DFT results

| compound | space group | case | functional | remark | result |
|---|---|---|---|---|---|
| G-type La₂Si₂O₇ | - | conduction electrons | r²SCAN + spin-orbit coupling | The electrons are so heavy that they may hop rather than move in bands, which the calculation assumes | (PF/τ)_max (300 K) 1.7 ×10¹⁰ W/(m K² s); (PF/τ)_max (600 K) 1.4 ×10¹⁰ W/(m K² s); (PF/τ)_max (900 K) 1.1 ×10¹⁰ W/(m K² s) |
| Ba3CaSb2O9 | C2/c | - | r²SCAN | - | frequency of the strongest Raman-active phonon 765 cm⁻¹; area percentage of the strongest Raman peak 27; scattering efficiency per unit path length and solid angle of the strongest Raman peak 100 ×10⁻⁹ per cm per sr; total Raman scattering efficiency S 380 ×10⁻⁹ per cm per sr; average electronic permittivity εel 3.61 |
| NiGaCr4S8 | F-43m | - | r²SCAN | without LO-TO splitting | maximum zone-center phonon frequency (no LO-TO splitting) 396 cm⁻¹ |
| orthorhombic Ni₃As₂O₈ | - | for T = 600 K | r²SCAN+U | - | ω at 50% κph accumulation (100 nm grains) 92 cm⁻¹; ω at 90% κph accumulation (100 nm grains) 202 cm⁻¹ |
| SmSF | P4/nmm | conduction electrons | HSE | - | absolute Seebeck coefficient S(T = 300 K) at doping level N = 1e+18 cm⁻³ -381 μV K⁻¹; absolute Seebeck coefficient S(T = 300 K) at doping level N = 1e+19 cm⁻³ -192 μV K⁻¹; absolute Seebeck coefficient S(T = 300 K) at doping level N = 1e+20 cm⁻³ -58 μV K⁻¹ |
| CrSmS₃ | Pnma | for T = 600 K | r²SCAN | - | median heat-carrier MFP 14 nm; median phonon group velocity (heat-carrying modes) 2.7 km/s; thermal-conductivity-weighted median phonon lifetime 4.6 ps |
| TmAuSn | F-43m | electrons | r²SCAN + spin-orbit coupling | The undoped crystal's own electrons and holes change the coefficient by 10 μV/K or more up to 10²⁰ per cm³ at 300 K, up to 10²⁰ at 600 K and up to 10²⁰ at 900 K, and the second set's often at heavier doping and lower temperature too. Those values hang on the overlap, and on giving electrons and holes the same relaxation time. r2SCAN can close a real gap. In the DFT code and without spin-orbit coupling, HSE06 gives these bands a gap of 0.19 eV | (PF/τ)_max (300 K) 12 ×10¹⁰ W/(m K² s); (PF/τ)_max (600 K) 32 ×10¹⁰ W/(m K² s); (PF/τ)_max (900 K) 56 ×10¹⁰ W/(m K² s) |
| hexagonal ZnTe | P6₃mc | conduction electrons | r²SCAN + spin-orbit coupling | - | absolute Seebeck coefficient S(T = 300 K) at doping level N = 1e+18 cm⁻³ -235 μV K⁻¹; absolute Seebeck coefficient S(T = 300 K) at doping level N = 1e+19 cm⁻³ -114 μV K⁻¹; absolute Seebeck coefficient S(T = 300 K) at doping level N = 1e+20 cm⁻³ -64 μV K⁻¹ |
| BaGeSi₃O₉ | P-6c2 | conduction electrons | r²SCAN + spin-orbit coupling | - | absolute Seebeck coefficient S(T = 600 K) at doping level N = 1e+18 cm⁻³ -505 μV K⁻¹; absolute Seebeck coefficient S(T = 600 K) at doping level N = 1e+19 cm⁻³ -309 μV K⁻¹; absolute Seebeck coefficient S(T = 600 K) at doping level N = 1e+20 cm⁻³ -132 μV K⁻¹ |
| Zn₂GeTe₄ | I-42m | - | r²SCAN+rVV10 | - | mean atomic volume 30.2 A^3/atom |
| NbCrBiO₆ | Cmm2 | for T = 600 K | r²SCAN+U | - | phonon frequency at which cumulative κ_lat reaches 50% of the total 74 cm⁻¹; phonon frequency at which cumulative κ_lat reaches 90% of the total 314 cm⁻¹ |
| InS | C2/m | at 300 K | r²SCAN+rVV10 | - | cubic anharmonic force as a percentage of the harmonic force at classical thermal displacements 18; 4ph percentage of the scattering rate of heat-carrying modes 11; coherences' conductivity κC as a percentage of total lattice thermal conductivity 1 |
| GaNiEr₃S₇ | P6₃ | - | r²SCAN | - | one-dimensional rms displacement of Er atoms at 298 K 0.089 Å; one-dimensional rms displacement of Ni atoms at 298 K 0.090 Å; one-dimensional rms displacement of Ga atoms at 298 K 0.086 Å; one-dimensional rms displacement of S atoms at 298 K 0.087 Å |
| Co₃Ca₂O₈ | P-1 | - | r²SCAN+U | - | rms vibrational amplitude of O in the a direction at 298 K 0.074 Å; rms displacement of O along the b axis at 298 K 0.076 Å; rms vibrational amplitude of oxygen in the c direction at 298 K 0.077 Å |
| NaAlO2 | Pna21 | - | r²SCAN | - | maximum longitudinal piezoelectric modulus e 0.85 C m⁻²; highest longitudinal piezoelectric charge constant d 9.4 pC/N; largest shear piezoelectric modulus d 14.3 pC/N; hydrostatic charge coefficient dh (absolute value) 1.8 pC/N; longitudinal g_max 142 mV m/N; maximum k_t² 8.4 % |
| HfBa₂Te₂S₂ | I4/mmm | conduction electrons | HSE06 + spin-orbit coupling | - | absolute Seebeck coefficient S(T = 300 K) at doping level N = 1e+18 cm⁻³ -444 μV K⁻¹; absolute Seebeck coefficient S(T = 300 K) at doping level N = 1e+19 cm⁻³ -246 μV K⁻¹; absolute Seebeck coefficient S(T = 300 K) at doping level N = 1e+20 cm⁻³ -66 μV K⁻¹ |
| KNa2GaO3 | Pnma | - | r²SCAN | - | cv at 298 K 0.727 J/(g K) |
| TmTlTe₂ | R-3m | - | r²SCAN+rVV10 | - | F_vib(50 K) 13 meV per atom; F_vib(100 K) 3 meV per atom; F_vib(200 K) -32 meV per atom; F_vib(298 K) -80 meV per atom; F_vib(600 K) -270 meV per atom; F_vib(1000 K) -582 meV per atom |
| SrNi₂(PO₄)₂·2H₂O | C2/m | - | r²SCAN+U | - | closest H–O contact distance 0.97 Å; closest P–O contact distance 1.52 Å; closest Ni–O contact distance 2.04 Å; closest Sr–O contact distance 2.62 Å |
| Y₃O₈Se₂Cl | Pnma | - | r²SCAN | - | average phonon frequency of the Y atoms 185 cm⁻¹; average phonon frequency of the Se atoms 261 cm⁻¹; average phonon frequency of the Cl atoms 165 cm⁻¹; average phonon frequency of the O atoms 428 cm⁻¹ |
| Mo₂Ba₅O₁₀ | Cc | - | r²SCAN+U and PBEsol+U | - | C44 29.3 GPa; C55 28.7 GPa; C66 27.9 GPa; C15 9.2 GPa; C25 -0.1 GPa; C35 7.5 GPa |
| VO(SeO₃)·H₂O | P-1 | - | r²SCAN+U+rVV10 | - | one-dimensional rms displacement of V atoms at 0 K 0.041 Å; one-dimensional rms displacement of H atoms at 0 K 0.160 Å; one-dimensional rms displacement of Se atoms at 0 K 0.038 Å; one-dimensional rms displacement of O atoms at 0 K 0.064 Å |
| Li₂B₂Se₅ | C2/c | conduction electrons | HSE06 + spin-orbit coupling | - | absolute Seebeck coefficient S(T = 600 K) at doping level N = 1e+18 cm⁻³ -566 μV K⁻¹; absolute Seebeck coefficient S(T = 600 K) at doping level N = 1e+19 cm⁻³ -368 μV K⁻¹; absolute Seebeck coefficient S(T = 600 K) at doping level N = 1e+20 cm⁻³ -182 μV K⁻¹; absolute Seebeck coefficient S(T = 600 K) at doping level N = 1e+21 cm⁻³ -50 μV K⁻¹ |
| ThP2O7 | Pa-3 | electrons | r²SCAN + spin-orbit coupling | The electrons are so heavy that they may hop rather than move in bands, which the calculation assumes | absolute Seebeck coefficient S(T = 600 K) at doping level N = 1e+18 cm⁻³ -883 μV K⁻¹; absolute Seebeck coefficient S(T = 600 K) at doping level N = 1e+19 cm⁻³ -686 μV K⁻¹; absolute Seebeck coefficient S(T = 600 K) at doping level N = 1e+20 cm⁻³ -488 μV K⁻¹; absolute Seebeck coefficient S(T = 600 K) at doping level N = 1e+21 cm⁻³ -293 μV K⁻¹ |
| Ga₂Ca₃P₄ | C2/c | - | r²SCAN | - | frequency of the strongest Raman-active phonon 316 cm⁻¹; area percentage of the strongest Raman peak 34; scattering efficiency per unit path length and solid angle of the strongest Raman peak 1300 ×10⁻⁹ per cm per sr; total Raman scattering efficiency S 3800 ×10⁻⁹ per cm per sr; average electronic permittivity εel 8.63 |
| TaSc₃O₇ | C222₁ | - | r²SCAN | - | cohesive energy including spin-orbit coupling 7.14 eV/atom |
| MgCaBaSb₂ | Cmc2₁ | for T = 600 K | r²SCAN+rVV10 | - | phonon frequency at which cumulative κ_lat reaches 50% of the total 39 cm⁻¹; phonon frequency at which cumulative κ_lat reaches 90% of the total 95 cm⁻¹ |
| Ba8W3Re2O24 | R-3m | - | r²SCAN | has imaginary modes; may be too low, without LO-TO splitting | highest phonon frequency ω_max 932 cm⁻¹ |
| SnMgCu₂S₄ | I-42m | for T = 300 K | r²SCAN | - | ω at 50% κph accumulation (100 nm grains) 46 cm⁻¹; ω at 90% κph accumulation (100 nm grains) 87 cm⁻¹ |
| Sr5Zr3F22 | P21212 | - | r²SCAN | signs depend on the cell's orientation | linear electrooptic coefficient r52 (ionic term) -0.41 pm/V; linear electrooptic coefficient r63 (ionic term) 0.36 pm/V; linear electrooptic coefficient r41 (ionic term) -0.17 pm/V |
| RbBa₂N₁₅ | P2/c | - | r²SCAN | - | enthalpy of formation -0.23 eV/atom |
| Ga₂SiSe | I-42d | hole carriers | r²SCAN + spin-orbit coupling | - | absolute Seebeck coefficient S(T = 600 K) at doping level N = 1e+18 cm⁻³ 648 μV K⁻¹; absolute Seebeck coefficient S(T = 600 K) at doping level N = 1e+19 cm⁻³ 451 μV K⁻¹; absolute Seebeck coefficient S(T = 600 K) at doping level N = 1e+20 cm⁻³ 263 μV K⁻¹; absolute Seebeck coefficient S(T = 600 K) at doping level N = 1e+21 cm⁻³ 108 μV K⁻¹ |